Relaxed structures from a DFT study of S on N's site at the threading screw (c-type) dislocation in AlN (P63mc)

They can include metastable forms and reference structures, such as a clean host or a free molecule. Learned potentials proposed many of the starting structures, and made any amorphous part.

The defect in the dipole's cell (Al336N335S, net moment 1 μB), relaxed in r2SCAN:
672
Lattice="17.0646 -18.8737 2.4891 20.2065 18.8737 -2.4891 0 0 9.9566" pbc="T T T"
N 26.653 11.68 -1.418
N 17.388 11.669 -1.301
N 15.853 14.329 -1.255
N 20.472 11.689 -1.189
N 23.564 11.693 -1.23
N 18.928 14.399 -1.064
Al 14.233 9.888 -1
N 22.024 14.4 -1.031
Al 26.676 9.876 -0.88
Al 15.799 7.221 -0.816
Al 25.112 7.192 -0.766
Al 15.808 12.535 -0.783
N 20.47 17.103 -0.766
Al 17.359 9.877 -0.747
Al 23.566 9.886 -0.692
Al 25.13 12.576 -0.67
Al 17.339 4.502 -0.562
Al 23.558 4.493 -0.556
Al 18.9 7.186 -0.648
Al 22.006 7.188 -0.632
Al 20.461 9.883 -0.646
Al 18.915 12.578 -0.596
Al 22.022 12.581 -0.56
Al 20.444 4.495 -0.485
Al 17.359 15.263 -0.458
Al 20.472 15.272 -0.361
N 34.38 1.806 -0.219
N 4.921 4.513 -0.1
Al 26.493 -0.915 0.136
Al 1.815 0.885 0.108
Al 4.91 0.885 0.101
N 31.17 1.815 0.083
N 7.983 4.626 0.103
Al 14.102 -0.924 0.191
Al 35.971 0.881 0.166
N 9.337 2.085 0.181
N 32.838 4.505 0.22
Al 7.949 0.93 0.257
Al 32.785 0.896 0.312
N 9.6 7.223 0.411
Al 15.76 -3.584 0.485
Al 25.058 -3.585 0.496
Al 6.46 3.601 0.488
N 11.068 -4.509 0.599
N 11.158 4.516 0.593
N 11.159 9.917 0.564
N 29.764 -4.507 0.741
Al 29.622 -1.455 0.656
Al 11.063 1.505 0.677
N 29.706 4.506 0.661
Al 12.662 -3.532 0.821
Al 7.982 6.36 0.815
N 12.708 7.216 0.771
Al 26.594 -6.34 0.915
Al 31.31 3.537 0.908
Al 9.45 3.782 0.889
N 28.187 7.192 0.865
N 14.259 9.908 0.901
Al 28.06 -3.753 0.952
N 12.869 1.969 1.035
N 26.637 9.877 1.02
N 7.988 -4.488 1.059
N 26.582 4.527 1.075
N 14.275 4.56 1.097
N 15.813 7.213 1.084
N 25.07 7.202 1.13
N 17.368 9.892 1.15
N 15.826 12.586 1.11
Al 11.134 -6.292 1.177
N 31.432 -1.926 1.162
N 9.574 -1.734 1.229
N 28.095 1.842 1.162
Al 11.117 6.314 1.176
N 23.543 9.899 1.208
N 25.102 12.595 1.232
Al 9.577 -8.998 1.314
Al 29.739 -6.296 1.314
N 17.334 4.475 1.337
N 23.514 4.494 1.345
Al 29.78 6.282 1.271
N 18.897 7.181 1.251
N 21.985 7.19 1.268
Al 12.673 9.008 1.335
N 20.454 9.893 1.254
N 18.921 12.6 1.302
N 22.01 12.601 1.339
N 4.916 -4.478 1.355
N 20.426 4.476 1.415
N 17.385 15.301 1.435
Al 9.573 -3.618 1.513
N 6.443 -1.775 1.536
N 25.016 1.819 1.487
Al 28.171 3.676 1.528
Al 28.225 8.979 1.459
Al 14.231 11.696 1.506
N 20.474 15.3 1.537
Al 8.025 -6.304 1.551
N 15.755 1.749 1.571
N 18.858 1.77 1.65
N 21.954 1.777 1.638
Al 12.698 3.687 1.56
Al 14.233 6.348 1.581
Al 26.648 6.318 1.616
Al 15.79 9.006 1.636
Al 31.338 -3.645 1.684
N 3.367 -1.771 1.685
N 34.408 -1.76 1.697
Al 25.106 8.989 1.71
Al 26.662 11.649 1.666
Al 17.331 6.295 1.813
Al 23.544 6.302 1.839
Al 18.9 8.982 1.807
Al 22.005 8.989 1.833
Al 17.36 11.675 1.776
Al 23.566 11.682 1.849
Al 15.812 14.358 1.794
Al 6.482 -3.61 1.923
N 23.441 -0.925 1.946
Al 15.763 3.607 1.91
Al 25.08 3.633 1.91
Al 20.441 6.291 1.902
Al 20.463 11.68 1.887
N 17.278 -0.931 1.975
N 20.381 -0.924 1.95
N 26.346 -0.848 1.952
N 1.81 0.924 2.008
N 4.912 0.932 2.006
Al 29.397 0.929 2.02
Al 18.918 14.372 2.015
Al 22.024 14.375 2.047
Al 3.375 -3.602 2.09
N 14.078 -0.977 2.111
N 7.954 0.944 2.122
N 35.961 0.926 2.059
Al 26.512 0.952 2.122
Al 18.871 3.6 2.06
Al 21.979 3.604 2.057
N 18.859 -3.616 2.244
Al 7.893 -0.883 2.23
N 29.302 -0.778 2.244
Al 10.673 -0.707 2.211
Al 14.124 0.946 2.183
N 32.764 0.953 2.228
N 18.875 -14.376 2.342
N 21.97 -3.616 2.255
Al 32.751 -0.961 2.31
Al 4.908 -0.91 2.348
Al 17.299 0.909 2.322
Al 20.407 0.91 2.338
Al 23.502 0.916 2.291
Al 20.473 17.067 2.304
N 15.751 -14.379 2.439
N 20.425 -6.299 2.43
N 15.744 -3.622 2.38
N 25.085 -3.604 2.402
Al 1.817 -0.91 2.397
Al 35.971 -0.912 2.408
N 10.98 1.01 2.444
N 6.479 3.626 2.394
N 17.318 -11.692 2.519
N 20.43 -11.677 2.489
N 18.873 -8.993 2.519
N 17.314 -6.304 2.485
N 23.544 -6.296 2.53
N 23.527 -11.635 2.611
N 15.767 -9.007 2.631
N 21.982 -8.974 2.554
Al 18.84 -1.784 2.645
Al 21.923 -1.782 2.644
N 14.203 -11.683 2.696
N 25.105 -8.974 2.745
N 14.207 -6.345 2.686
N 12.634 -3.684 2.726
Al 15.724 -1.771 2.717
Al 24.955 -1.761 2.728
Al 3.363 1.783 2.688
N 9.553 3.706 2.747
N 8.027 6.336 2.714
N 26.657 -6.276 2.817
N 28.179 -3.55 2.843
Al 27.862 -1.664 2.775
Al 6.443 1.789 2.783
Al 34.401 1.757 2.817
N 31.305 3.684 2.806
Al 17.325 -15.296 2.891
Al 20.429 -15.293 2.866
N 12.645 -8.999 2.884
Al 20.415 -4.481 2.897
Al 18.88 -12.597 3.04
N 11.08 -11.684 2.992
Al 17.318 -4.484 2.956
Al 23.522 -4.476 2.979
Al 9.493 1.86 3.05
Al 4.912 4.49 2.975
Al 14.215 -15.301 3.062
Al 15.776 -12.602 3.142
Al 21.975 -12.581 3.086
Al 17.333 -9.903 3.145
Al 20.428 -9.886 3.109
Al 18.877 -7.187 3.065
Al 21.974 -7.173 3.093
N 11.087 -6.308 3.078
N 11.157 6.289 3.076
Al 23.518 -9.858 3.228
N 9.538 -8.994 3.213
Al 15.788 -7.211 3.19
N 29.783 -6.236 3.214
Al 14.238 -4.544 3.171
Al 7.978 4.532 3.234
N 29.738 6.291 3.173
N 12.712 8.982 3.236
Al 14.231 -9.898 3.326
Al 25.075 -7.172 3.284
Al 26.619 -4.452 3.287
Al 12.72 -1.964 3.316
Al 32.899 4.528 3.266
Al 12.673 -12.592 3.383
N 9.431 -3.725 3.382
Al 31.399 1.948 3.388
N 28.054 3.751 3.404
N 28.195 8.985 3.358
N 14.292 11.661 3.404
Al 26.636 -9.861 3.487
Al 12.68 -7.21 3.475
N 7.964 -6.331 3.452
N 12.664 3.529 3.457
N 14.247 6.277 3.476
N 26.6 6.341 3.517
Al 9.566 7.204 3.481
N 15.817 8.972 3.535
Al 11.125 -9.903 3.62
Al 28.192 -7.16 3.611
N 31.373 -3.52 3.602
N 25.084 8.999 3.61
Al 11.126 9.897 3.642
N 26.645 11.667 3.566
Al 11.103 -4.522 3.665
N 29.625 1.448 3.728
Al 11.073 4.506 3.691
Al 29.75 4.487 3.73
N 17.347 6.267 3.712
N 23.529 6.285 3.742
N 18.916 8.968 3.706
N 22.003 8.984 3.734
N 17.397 11.661 3.671
N 23.562 11.698 3.748
N 15.899 14.343 3.683
Al 9.572 -7.216 3.835
Al 29.735 -4.433 3.799
N 6.441 -3.575 3.833
N 10.965 -1.365 3.804
N 15.777 3.563 3.801
N 25.051 3.594 3.822
N 20.443 6.272 3.801
N 20.476 11.685 3.788
Al 12.662 7.196 3.86
Al 28.218 7.194 3.934
N 18.952 14.384 3.915
N 22.036 14.399 3.948
N 3.356 -3.572 3.99
N 26.52 0.912 3.989
N 18.875 3.572 3.958
N 21.968 3.576 3.957
Al 14.238 9.873 3.982
N 7.914 -0.864 4.077
N 14.112 0.865 4.097
Al 26.668 9.872 4.103
Al 7.977 -4.598 4.176
Al 9.293 -2.057 4.207
N 4.896 -0.875 4.247
N 32.831 -0.869 4.239
N 17.293 0.875 4.215
N 20.404 0.879 4.237
N 23.491 0.881 4.195
Al 27.946 2.051 4.171
Al 14.192 4.489 4.152
Al 26.595 4.595 4.2
Al 15.778 7.186 4.162
Al 25.086 7.22 4.217
Al 17.355 9.866 4.227
Al 15.829 12.538 4.179
N 20.518 17.101 4.205
N 1.816 -0.877 4.294
N 35.989 -0.872 4.298
Al 12.441 1.764 4.252
Al 18.887 7.181 4.329
Al 21.992 7.193 4.348
Al 20.456 9.881 4.332
Al 23.558 9.895 4.288
Al 25.13 12.579 4.308
Al 4.917 -4.505 4.434
Al 17.307 4.491 4.413
Al 23.524 4.508 4.428
Al 18.922 12.568 4.383
Al 22.023 12.582 4.419
N 18.867 -1.816 4.543
N 21.957 -1.815 4.545
Al 20.424 4.496 4.494
Al 17.402 15.258 4.513
Al 31.359 -1.892 4.644
N 15.79 -1.828 4.612
N 25.03 -1.813 4.632
N 3.393 1.812 4.588
Al 15.694 1.802 4.591
Al 25.042 1.826 4.62
Al 20.491 15.271 4.614
Al 6.446 -1.808 4.674
Al 34.422 -1.806 4.716
N 6.528 1.813 4.684
Al 18.847 1.806 4.721
Al 21.958 1.811 4.718
N 34.462 1.814 4.714
N 17.321 -15.264 4.79
N 20.434 -15.261 4.766
N 20.434 -4.503 4.798
Al 3.366 -1.808 4.769
N 18.882 -12.579 4.94
N 17.324 -4.513 4.855
N 23.569 -4.501 4.883
N 9.708 1.862 4.907
N 4.945 4.502 4.878
N 14.202 -15.267 4.958
N 15.766 -12.582 5.042
N 21.992 -12.565 4.987
N 17.331 -9.901 5.045
N 20.439 -9.882 5.01
N 18.882 -7.198 4.966
N 21.997 -7.184 4.995
Al 17.329 -0.884 5.049
Al 20.41 -0.883 5.032
Al 26.616 -0.862 4.957
N 23.549 -9.864 5.127
N 15.787 -7.234 5.088
N 14.263 -4.623 5.066
N 12.909 -2.083 5.149
Al 23.488 -0.868 5.052
Al 1.837 0.885 5.085
Al 4.947 0.882 5.09
Al 36.015 0.882 5.137
N 8.061 4.521 5.124
Al 17.321 -17.094 5.2
N 14.213 -9.886 5.224
N 25.121 -7.18 5.182
N 26.739 -4.464 5.192
Al 14.297 -0.928 5.22
Al 8.138 0.924 5.186
N 31.552 2.013 5.224
N 32.903 4.585 5.167
N 12.658 -12.546 5.276
Al 18.88 -3.582 5.322
Al 21.984 -3.579 5.328
S 29.101 -1.479 5.31
Al 32.972 0.906 5.342
Al 18.88 -14.396 5.42
N 26.672 -9.874 5.385
N 12.651 -7.215 5.377
Al 15.786 -3.6 5.446
N 9.611 7.202 5.379
Al 15.777 -14.402 5.516
N 11.094 -9.897 5.52
N 28.247 -7.185 5.511
Al 20.431 -6.278 5.509
Al 25.093 -3.564 5.491
Al 6.484 3.583 5.482
N 11.158 9.885 5.541
Al 17.335 -11.702 5.597
Al 20.429 -11.686 5.567
Al 18.883 -8.989 5.596
Al 21.977 -8.972 5.635
Al 17.337 -6.291 5.559
Al 23.534 -6.273 5.615
N 11.09 -4.512 5.564
N 11.178 4.508 5.584
N 29.736 4.482 5.637
Al 23.516 -11.662 5.698
Al 15.796 -9.009 5.711
N 9.542 -7.208 5.736
N 29.89 -4.531 5.715
Al 11.186 -1.5 5.653
Al 29.811 1.402 5.651
Al 14.238 -11.682 5.77
Al 25.084 -8.974 5.821
Al 14.267 -6.356 5.78
Al 9.582 3.534 5.809
Al 8.02 6.299 5.785
N 12.705 7.194 5.757
N 28.189 7.197 5.836
Al 26.644 -6.284 5.879
Al 12.798 -3.779 5.855
Al 31.432 3.714 5.947
N 14.268 9.874 5.881
Al 12.68 -9.005 5.962
Al 28.277 -3.706 6.021
N 9.381 -1.966 6.018
N 28.014 1.922 5.997
N 14.263 4.487 6.034
N 26.65 9.896 6.003
Al 11.125 -11.692 6.077
Al 11.133 -6.311 6.143
N 7.976 -4.555 6.079
N 26.604 4.54 6.103
N 15.81 7.184 6.057
N 25.077 7.207 6.117
N 17.379 9.862 6.126
N 15.866 12.518 6.077
N 12.677 1.738 6.198
Al 11.114 6.289 6.166
Al 29.779 6.283 6.234
N 18.903 7.171 6.229
N 21.994 7.182 6.249
N 20.461 9.887 6.233
N 23.549 9.903 6.188
N 25.115 12.606 6.208
Al 9.578 -9.001 6.29
Al 29.775 -6.315 6.301
N 4.918 -4.472 6.333
N 17.338 4.474 6.316
N 23.534 4.47 6.328
Al 12.676 8.987 6.314
N 18.932 12.587 6.285
N 22.02 12.601 6.318
N 20.437 4.469 6.395
Al 28.232 8.985 6.436
N 17.401 15.285 6.421
Al 9.552 -3.684 6.539
N 31.648 -1.826 6.535
N 25.098 1.734 6.52
N 15.805 1.775 6.495
Al 12.677 3.619 6.488
Al 28.185 3.646 6.547
Al 14.228 6.299 6.536
Al 14.252 11.656 6.481
N 20.49 15.299 6.513
Al 8.02 -6.346 6.555
N 34.56 -1.783 6.616
N 6.496 -1.746 6.57
N 18.881 1.769 6.622
N 21.984 1.765 6.621
Al 26.657 6.33 6.61
Al 15.794 8.98 6.611
Al 26.686 11.681 6.644
Al 31.421 -3.684 6.723
N 3.395 -1.767 6.669
Al 25.115 8.998 6.692
Al 17.336 6.29 6.791
Al 23.556 6.29 6.819
Al 18.911 8.969 6.787
Al 22.014 8.984 6.812
Al 17.383 11.637 6.756
Al 23.579 11.687 6.826
Al 15.881 14.254 6.806
Al 6.49 -3.605 6.902
N 26.752 -1.042 6.936
N 20.425 -0.927 6.931
N 23.534 -0.936 6.942
Al 15.771 3.609 6.888
Al 25.109 3.591 6.888
Al 20.448 6.285 6.881
Al 20.475 11.675 6.867
N 17.33 -0.931 6.954
N 1.841 0.926 6.987
N 4.958 0.934 6.985
N 36.014 0.928 7.043
Al 18.881 3.598 7.035
Al 21.993 3.594 7.039
Al 18.938 14.364 6.992
Al 22.039 14.375 7.025
N 17.346 -17.062 7.099
Al 3.385 -3.599 7.072
N 14.293 -0.94 7.083
Al 26.73 0.888 7.085
N 8.163 0.981 7.106
N 18.877 -3.616 7.223
N 21.99 -3.621 7.227
Al 8.128 -0.945 7.176
Al 30.297 -0.759 7.212
Al 11.565 0.722 7.179
Al 14.351 0.887 7.193
N 32.967 0.92 7.21
N 18.889 -14.376 7.32
Al 4.953 -0.907 7.331
Al 17.34 0.91 7.296
Al 20.432 0.907 7.318
Al 23.544 0.904 7.285
Al 20.503 17.063 7.293
N 15.774 -14.371 7.416
N 20.433 -6.302 7.409
N 15.769 -3.624 7.352
N 25.114 -3.647 7.378
N 11.272 -0.996 7.413
Al 1.852 -0.907 7.377
Al 33.113 -0.907 7.364
Al 36.056 -0.911 7.393
N 6.5 3.622 7.378
N 17.328 -11.688 7.497
N 20.44 -11.683 7.468
N 18.88 -8.994 7.497
N 21.989 -8.987 7.534
N 17.324 -6.307 7.46
N 23.547 -6.306 7.513
N 29.929 0.976 7.461
N 23.549 -11.672 7.594
N 15.775 -8.999 7.611
Al 18.876 -1.785 7.627
Al 21.974 -1.788 7.622
N 14.223 -11.657 7.67
N 25.104 -8.999 7.717
N 14.223 -6.331 7.68
N 12.694 -3.7 7.713
Al 15.801 -1.788 7.739
Al 25.103 -1.783 7.651
Al 3.393 1.785 7.663
Al 6.516 1.772 7.718
N 9.61 3.687 7.715
N 8.039 6.344 7.677
Al 20.444 -15.294 7.843
N 26.657 -6.343 7.767
N 28.24 -3.757 7.849
Al 34.472 1.785 7.836
N 31.34 3.664 7.819
Al 17.341 -15.295 7.869
N 12.648 -8.99 7.862
Al 17.333 -4.489 7.931
Al 20.429 -4.483 7.875
Al 14.241 -15.289 8.023
Al 18.887 -12.598 8.018
N 11.091 -11.676 7.98
Al 18.883 -7.189 8.044
N 11.092 -6.283 8.044
Al 23.529 -4.481 7.963
Al 12.753 -1.855 8.013
Al 4.924 4.482 7.957
Al 15.787 -12.594 8.118
Al 21.985 -12.593 8.067
Al 17.338 -9.9 8.125
Al 20.432 -9.891 8.088
Al 21.977 -7.182 8.073
Al 31.37 1.818 8.143
N 11.161 6.308 8.067
N 29.74 6.272 8.135
Al 23.525 -9.885 8.204
N 9.542 -8.978 8.192
Al 15.798 -7.206 8.177
N 29.796 -6.326 8.2
Al 14.268 -4.528 8.198
Al 8.007 4.544 8.163
N 12.711 8.992 8.214
Al 14.24 -9.882 8.306
Al 25.07 -7.204 8.257
Al 26.6 -4.551 8.257
Al 28.189 -1.982 8.292
Al 9.521 1.965 8.303
Al 32.918 4.506 8.286
N 28.199 8.975 8.336
Al 12.706 -12.55 8.368
Al 12.684 -7.2 8.448
N 8.005 -6.274 8.45
N 9.585 -3.522 8.437
N 28.198 3.534 8.446
N 12.817 3.728 8.359
N 14.286 6.333 8.437
N 14.269 11.678 8.382
Al 26.634 -9.886 8.463
N 26.642 6.282 8.503
Al 9.566 7.205 8.465
N 15.822 8.996 8.512
Al 11.127 -9.892 8.601
Al 28.186 -7.2 8.594
N 31.461 -3.794 8.564
Al 11.144 4.52 8.65
N 25.098 8.983 8.588
Al 11.121 9.891 8.62
Al 11.176 -4.503 8.663
Al 29.804 4.484 8.723
N 17.359 6.278 8.694
N 23.546 6.271 8.716
N 18.92 8.973 8.687
N 22.009 8.98 8.711
Al 9.589 -7.197 8.826
Al 29.785 -4.553 8.811
N 6.473 -3.561 8.793
N 29.921 -1.423 8.802
N 11.278 1.372 8.78
N 15.81 3.577 8.797
N 25.088 3.56 8.779
N 20.453 6.271 8.78
Al 12.678 7.211 8.826
N 18.897 3.572 8.934
N 21.991 3.57 8.936
Al 28.232 7.182 8.922
N 3.377 -3.572 8.971
N 26.7 0.815 9.002
N 14.331 0.867 9.041
Al 8.06 -4.489 9.133
N 8.138 -0.862 9.091
Al 26.666 4.497 9.15
Al 9.813 -1.762 9.243
N 4.955 -0.873 9.224
N 33.005 -0.879 9.208
N 17.351 0.875 9.195
N 20.434 0.877 9.216
N 23.54 0.871 9.176
Al 28.318 1.782 9.206
Al 12.953 2.058 9.179
Al 14.274 4.596 9.15
Al 31.601 -2.061 9.289
N 1.842 -0.879 9.275
N 36.026 -0.882 9.294
Al 4.948 -4.494 9.409
N 18.84 -1.814 9.526
N 21.939 -1.822 9.515
N 25.007 -1.846 9.534
Al 25.133 1.801 9.548
Al 6.556 -1.801 9.589
N 15.711 -1.813 9.64
N 3.364 1.814 9.562
N 6.45 1.83 9.614
Al 15.803 1.808 9.632
N 20.448 -15.26 9.743
Al 3.405 -1.806 9.741
Al 18.887 1.808 9.706
Al 21.994 1.806 9.696
N 17.335 -15.26 9.77
N 17.297 -4.504 9.834
N 20.415 -4.503 9.775
Al 34.483 -1.819 9.761
N 14.223 -15.258 9.928
N 18.883 -12.576 9.918
N 18.869 -7.194 9.945
N 23.528 -4.51 9.863
N 12.53 -1.861 9.871
N 15.769 -12.575 10.018
N 21.994 -12.573 9.967
N 17.323 -9.891 10.025
N 20.433 -9.884 9.989
N 21.982 -7.19 9.972
Al 17.292 -0.882 10.038
Al 20.398 -0.886 10.008
Al 23.483 -0.89 10.002
N 23.538 -9.877 10.102
N 15.761 -7.204 10.074
N 26.59 -4.622 10.142
N 14.182 -4.521 10.089
N 27.886 -2.093 10.114
Al 17.354 -17.088 10.183
N 14.208 -9.883 10.205
N 25.085 -7.226 10.157
N 12.664 -12.562 10.268
N 12.636 -7.205 10.346
Al 18.861 -3.581 10.3
Al 21.962 -3.58 10.309
Al 18.89 -14.393 10.398
N 26.665 -9.88 10.365
Al 15.788 -14.392 10.492
Al 20.431 -11.688 10.546
N 11.092 -9.897 10.498
N 28.218 -7.201 10.498
Al 17.324 -6.283 10.542
Al 20.421 -6.278 10.487
Al 17.335 -11.694 10.576
Al 18.878 -8.986 10.575
Al 21.972 -8.975 10.611
Al 23.52 -6.283 10.586
Al 23.519 -11.668 10.668
Al 15.785 -8.993 10.691
N 9.545 -7.2 10.723
Al 14.24 -11.682 10.755
Al 25.069 -8.995 10.8
Al 14.225 -6.301 10.752
Al 12.677 -8.995 10.94
Al 11.125 -11.695 11.049
N 17.315 -17.064 12.083
